Compound	Case	Theory	Remark	Result
In-Ga-Zn oxide (amorphous, 2:2:1 metal atomic ratio)	Ga atom (bonded to 4 O at 1.84 to 1.88 Å), quenched structure 6, no defects	LAK on r2SCAN geometries	such values missed their lab check; a learned potential made the glass	quadrupole coupling C_Q of ⁷¹Ga 15.4 MHz
a-InGaZnO₄ (cooling rate 270 K/ps)	Ga atom (bonded to 4 O at 1.83 to 1.91 Å) (the lower in coupling of 2 such), quenched structure 7, no defects	HSE06 on r2SCAN geometries	such values missed their lab check; a learned potential made the glass	quadrupole coupling C_Q of ⁷¹Ga 18.9 MHz
amorphous indium-gallium oxide (2:1 In:Ga)	Ga atom (bonded to 4 O at 1.83 to 1.94 Å), quenched structure 1, no defects	HSE06 on r2SCAN geometries	such values missed their lab check; a learned potential made the glass	quadrupole coupling C_Q of ⁷¹Ga 20.1 MHz
amorphous gallium-zinc oxide (1:1 Ga:Zn)	Ga atom (bonded to 4 O; 3.79 Å from the defect) at an O vacancy holding one H (charge +1; as H on metal; the missing O was bonded to 2 Ga and 2 Zn; nearest metals Ga at 1.8 Å, Zn at 2.0 Å, Ga at 2.5 Å, Zn at 2.7 Å and Zn at 2.9 Å)	r2SCAN	such values missed their lab check; a learned potential made the glass; the sign means little, as η is near 1	quadrupole coupling C_Q of ⁷¹Ga 11.2 MHz; field-gradient asymmetry η 1
In-Ga-Zn oxide (amorphous, 4:2:3 metal atomic ratio)	Ga atom (bonded to 4 O; 3.78 Å from the defect) (the higher in coupling of 2 such) at an O vacancy (charge 0; the missing O was bonded to 2 In and 1 Ga; nearest metals Ga at 1.4 Å, In at 1.8 Å, In at 2.3 Å, Zn at 2.7 Å and Zn at 3.4 Å)	r2SCAN	such values missed their lab check; a learned potential made the glass	quadrupole coupling C_Q of ⁷¹Ga 17.7 MHz; field-gradient asymmetry η 0.36
amorphous In-Ga oxide (In:Ga = 1:2)	Ga atom (bonded to 6 O at 1.92 to 2.14 Å), defect-free, quenched sample 1	r2SCAN with semicore states	such values missed their lab check; a learned potential made the glass	quadrupole coupling C_Q of ⁷¹Ga -14.6 MHz
a-Ga₂O₃	Ga atom (bonded to 4 O and 1 H; to 4 O without the defect; 1.75 Å from the defect) at interstitial H (charge -1; as H on metal; nearest metals Ga at 1.7 Å, Ga at 1.8 Å, Ga at 2.6 Å, Ga at 3.2 Å and Ga at 3.4 Å)	HSE06 on r2SCAN geometries	such values missed their lab check; a learned potential made the glass; usually not the lowest form at this charge	quadrupole coupling C_Q of ⁷¹Ga 14.6 MHz
amorphous indium-gallium oxide (1:5 In:Ga)	Ga atom (bonded to 4 O; 3.71 Å from the defect) at an O vacancy holding one H (charge +1; as H on metal; the missing O was bonded to 1 In and 2 Ga; nearest metals Ga at 1.8 Å, In at 2.2 Å, Ga at 2.3 Å, Ga at 3.4 Å and Ga at 3.7 Å)	r2SCAN	such values missed their lab check; a learned potential made the glass	quadrupole coupling C_Q of ⁷¹Ga 23.0 MHz; field-gradient asymmetry η 0.65